Computed values

a (010)-oriented Ca$_3$Zn$_2$Si$_4$ surface [C2/m] (t$_{film}$ = 6.1 Å) was studied in r²SCAN (remark: doubtful: the cell's symmetry or starting geometry may have kept it from a lower structure), where its density of states within about 0.2 eV of the Fermi level equals 0.377 states/eV per atom. Within HSE, a neutral N vacancy (site 1 of 2) in TaWN [P31m] (supercell of 27 atoms) is found to have a density of states within about 0.4 eV of the Fermi level of 0.356 states/eV per atom.